First-principles data

Q: What does MS2 give for neutral V$_{\mathrm{Hf}}$ (site 1 of 2) in hafnium(IV) carbide (HfC) [No. 186] (32 atoms per supercell)?
A: The maximum site-projected spin moment is 0.152 μ_B.

Task: estimate the DFT (LDA) result for vanadium(IV) fluoride (VF$_4$) [No. 14].
Answer: maximum site-projected spin moment 1.066 μ_B

Q: What does DFT-HSE06 give for the (100) surface of TiCrO4 [Pmn21] (8.7 Å film)?
A: The maximum site-projected spin moment is 2.223 μ_B.

Q: What does r²SCAN+rVV10 give for neutral V$_{\mathrm{Al}}$ in AlN$_2$Sc [No. 65] (+1.6% biaxial strain in the (110) plane (cubic {100}), 32-atom supercell)?
A: The maximum site-projected spin moment is 0.071 μ_B.

Task: estimate the B3LYP result for a sheet of MnZnCl4 [C2/m] (1 layer).
Answer: maximum site-projected spin moment 4.473 μ_B

Q: What does DFT-PBE give for Cd$_{\mathrm{Sb}}$ (site 1 of 2) in a sheet of GST-124 (GeSb$_2$Te$_4$) (site fraction 1/8)?
A: The maximum site-projected spin moment is 0.068 μ_B.

Q: What does DFT (LDA) give for a sheet of Fe2SeTe [P4mm] (1 layer)?
A: The maximum site-projected spin moment is 2.142 μ_B.

Q: What does RPBE give for neutral V$_{\mathrm{N}}$ (next to 3 Si) in Ge$_3$N$_8$Si$_3$ [No. 174] (28 atoms per supercell)?
A: The maximum site-projected spin moment is 0.103 μ_B.